Simulation summary

At the r2SCAN+rVV10 level, TlZnScS3 (space group Cmcm) (remark: with spin-orbit coupling) shows a formation energy ΔE_cp relative to the most competing phases of 52 meV per atom.
According to LDA against the same mixture relaxed again, Ni2Si3 (space group P63/mmc) (compare: mixture) has a formation energy with respect to competing phases (LDA) of 14 meV per atom.